First-principles data

When Bi3Sb5 (space group R3m) is calculated with MACE-MPA-0+D3(BJ) (machine-learned potential), the bulk modulus is 30 GPa.

We ran WC on Ta3W2Al5 (space group P4/mmm) and found that its formation energy is -0.1 eV/atom.

We ran revPBE on PtPdGeSi (space group Pmc21) and found that its density of states within about 0.2 eV of the Fermi level is 0.281 states/eV per atom.

We ran PBE+D3(BJ) on InAl2As3 (space group P3m1) (uniaxially strained by +2.4% along [0001]) (remark: without LO-TO splitting) and found that its highest zone-center phonon is 360 cm-1.